DFT results

With PBEsol, we obtain for a (100)-oriented surface of ordered PbSe0.5Te0.5 (C2/m, monoclinic) (t_film = 14.5 Å) an avg. NN distance r_NN of 2.977 angstrom, a z_max − z_min of the slab's atomic positions of 13.45 angstrom and a minimum interatomic distance of 2.848 angstrom.